We ran PBEsol on the point defect Si_Ni in spinel Ni2GeO4 (site fraction 1/8) (remark: doubtful: the moment doesn't fit the electron count, so bands are partly filled on this k-mesh) and found that its total magnetic moment per cell is 12.21 μB and its highest spin moment of any atom is 1.473 μB.
We ran BEEF-vdW on the point defect v_Ti (q = 0) (site 3 of 5) in monoclinic ordered Zr0.25Ti1.75C (space group Pm) (36-atom cell, chemical potentials of the pure elements) (remark: doubtful: it includes the strain energy of another functional's geometry) and found that its defect formation energy is 4.34 eV.
When the (100) surface plane of tetragonal SnCs2Cl2At2 (space group I4/mmm) (film thickness 8.3 Å) is calculated with HSE06, the CBM depth below vacuum is 2.59 eV.
When the point defect As_S (site 1 of 4) in monoclinic HgCdSSe (space group Cm) (site fraction 1/8) is calculated with SOGGA (remark: doubtful), the total magnetic moment per cell is 0.332 μB and the highest spin moment of any atom is 0.067 μB.
When the point defect Sn_Al (14-fold site) in monoclinic Al8Cu4Ca (space group C2/m) (site fraction 1/16) is calculated with PBEsol, the N(E) within ~0.4 eV of E_F is 0.259 states/eV per atom.
We ran r2SCAN on the point defect Mg_Ca (q = 0) in trigonal Mg2CaAsSb (space group P3m1) (supercell of 45 atoms) and found that its average outward displacement of the defect's nearest neighbors is -0.055 Å and its largest displacement magnitude among host-lattice atoms is 0.073 Å.
We ran HSE06 on the (110) surface of CoPtNi3Al3 (space group P4mm) (4.0 Å film) and found that its work function φ is 4.76 eV.
When the (11-20) surface plane of rhombohedral Al3Cu2Ni2 (space group R3m) (film thickness 4.0 Å) is calculated with HSE06, the work function φ is 4.38 eV.